DFT results

We ran an optimally tuned hybrid with spin-orbit coupling on LiZn2AlS4 (No. 31) and found that its calculated band gap E_g is 5.08 eV.
We ran r2SCAN meta-GGA on MgZrAs2 (P-3m1) and found that its ΔE_f is -1.02 eV atom⁻¹.